When RbZn$_{2}$AsTe (space group P4/mmm, #123) is calculated with HSE06 with spin-orbit coupling, the valley splitting of the valence edge in HSE06 is 0.000 meV. We ran HSE06 with spin-orbit coupling on antimony telluride (space group C2/m, #12) and found that its valley splitting of the valence edge in HSE06 is 0.000 meV. We ran HSE06 with spin-orbit coupling on LiBi$_{3}$O$_{4}$I$_{2}$ (space group Amm2, #38) and found that its valley splitting of the valence edge in HSE06 is 9 meV and its excess of the least direct gap over the band gap with spin-orbit coupling in HSE06 is 0.28 eV. We ran HSE06 with spin-orbit coupling on Sr$_{3}$CaH$_{4}$Br$_{4}$ (space group P4mm, #99) and found that its valley splitting of the valence edge in HSE06 is 0.000 meV. We ran HSE06 with spin-orbit coupling on CsBiF$_{4}$ (space group P2$_{1}$/c, #14) and found that its valley splitting of the valence edge in HSE06 is 0.000 meV. When Os$_{3}$GaSiP (space group P2$_{1}$2$_{1}$2$_{1}$, #19) is calculated with HSE06 with spin-orbit coupling, the valley splitting of the valence edge in HSE06 is 360 meV and the excess of the least direct gap over the band gap with spin-orbit coupling in HSE06 is 0.01 eV.